{"compound": "ordered W0.25Mo0.75Se2", "space_group": "P-6m2", "system": "uniaxial ε_[1-100] = +1%, ε_⊥ = 0", "method": "HSE06@PBE", "computed band gap [eV]": 1.17}
{"compound": "Ga1 In1 O6 Sc2", "space_group": "P-3m1", "system": "+2% isotropic strain within the (0001) plane", "method": "DFT-LDA", "computed band gap [eV]": 2.02}
{"compound": "Co2 Fe2 N1", "space_group": "P4/mmm", "system": "+1.6% isotropic strain within the (001) plane", "method": "DFT-LDA", "computed band gap [eV]": 0.00}
{"compound": "Ga4Se3S", "space_group": "P3m1", "method": "DFT-LDA", "computed band gap [eV]": 0.65}
{"compound": "LuIn2GaO6", "space_group": "P-6m2", "system": "on the lattice of ScIn2GaO6", "method": "HSE", "computed band gap [eV]": 3.35}
{"compound": "rorisite (CaFCl)", "space_group": "P4/nmm", "system": "under an applied pressure of 10 GPa", "method": "GW (G0W0@PBE)", "computed band gap [eV]": 8.60}
{"compound": "Ge1 Ni3 Pd1 Si3", "space_group": "Pm", "system": "+1% isotropic strain within the (100) plane", "method": "r²SCAN", "computed band gap [eV]": 0.00}
{"compound": "ordered Sc0.25Al0.75N", "space_group": "Pm-3m", "system": "uniaxial strain ∥ [110]: +1%", "method": "GW (G0W0@PBE)", "computed band gap [eV]": 3.49}